HfIrAuIn [F-43m] / AM05 / formation energy -0.44 eV/atom
ordered ZnSe0.25S0.5Te0.25 [Cm, monoclinic], uniaxial [100] strain of +3.6% / PBEsol / lowest q = 0 optical phonon frequency ν_opt (minus sign if imaginary) 49.89 1/cm
Ga1 Li1 Rh2 [Fm-3m, cubic], using the LiRh2Al cell parameters / HSE06 / calculated E_gap 0.00 eV
Ca2OTe [P4/nmm] / r2SCAN / elastic stiffness c11 84.05 GPa / elastic stiffness c12 83.91 GPa / elastic stiffness c13 19.45 GPa / elastic stiffness c33 102.8 GPa / elastic stiffness c44 21.30 GPa
ordered Sn0.5Ge0.5O [Pc, monoclinic] / rVV10 / formation energy -1.39 eV/atom
Ag2 Cd1 Se1 Si1 Te3 [Cm, monoclinic] / r2SCAN+rVV10+SOC / formation energy -0.22 eV/atom
I5 In4 Tl1 [Immm, orthorhombic] / HSE06 / calculated E_gap 1.97 eV
Al3 Cu2 Ir2 Pt1 [Cmm2, orthorhombic] / vdW-DF3-opt2 / formation energy -0.50 eV/atom
Mo3 Sb1 [Pm-3n, cubic] / SG4 / D(E) averaged from about 0.2 eV below to about 0.2 eV above EF 0.594 states/eV per atom
Al1 As2 B2 Sb1 [Imm2, orthorhombic] / PET-OMAD-S (machine-learned potential) / GH 58.63 GPa / polycrystalline Young's modulus (Hill) 145.7 GPa / Poisson's ratio (Hill) 0.243 / Vickers hardness HV from an empirical formula 8.853 GPa / polycrystalline longitudinal elastic wave velocity vl 5.861 km s⁻¹ / shear sound speed (polycrystalline) 3.417 km s⁻¹
tilasite (CaMgAsO4F), under 4 GPa / r2SCAN / static k value 9.8
CaO2 [C2/c], -3% biaxial strain in the (001) plane / LDA / E_strain 15.04 meV atom⁻¹ / mean biaxial stress (tension positive) -7.204 GPa